Computed values

At the r²SCAN level, F substituting for N next to Be substituting for Ga in gallium nitride (net spin moment: 1 μB for charge 0, 0 μB for charge -1) (remark: one charge is never the lowest (negative U); such energies were too low in their lab check) shows a vertical defect-to-conduction-band transition energy, initial charge -1 of 1.29 eV and a vertical photoluminescence energy for hole capture at charge -1 of 1.07 eV.

At the HSE06 level, Ti on Al's site in wurtzite AlN in P63mc (net spin 1 μB at charge 0 and 2 μB at charge -1) (remark: such energies were too low in their lab check) shows a vertical defect-to-conduction-band transition energy, initial charge -1 of 1.47 eV and a vertical photoluminescence energy for hole capture at charge -1 of 4.13 eV.

At the HISS level, Lu substituting for Hf next to Lu substituting for Hf in baddeleyite-type hafnia (net spin moment: 1 μB for charge +1, 0 μB for charge 0) (remark: the host also self-traps holes; such values missed their lab check) shows an optical ionization energy (vertical) for hole detrapping from charge +1 of 2.46 eV.

According to HSE06, Zn on Ti's site in anatase TiO2 in I41/amd (net spin 1 μB at charge -1 and 0 μB at charge -2) (remark: one charge is never the lowest (negative U); the host also self-traps holes; such energies were too low in their lab check) has an optical ionization energy (vertical) for hole detrapping from charge -1 of 2.59 eV.

At the HSE06 level, interstitial N in HfZrO4 in Pc (net spin 1 μB at charge +4 and 0 μB at charge +3, in a metastable form at charge +3) (remark: one charge is never the lowest (negative U); an unsure charge correction; the host also self-traps holes; such energies were too low in their lab check) shows an optical ionization energy (vertical) for hole detrapping from charge +4 of 2.58 eV.

At the r²SCAN level, Nb substituting for Ga in beta-gallium(III) oxide (Ga site with 6 O ligands, mean bond length 2.00 Å, net spin moment 0 μB when the charge is +2 and 1 μB when it is +1) (remark: such energies were too low in their lab check) shows a vertical defect-to-conduction-band transition energy, initial charge +1 of 1.67 eV.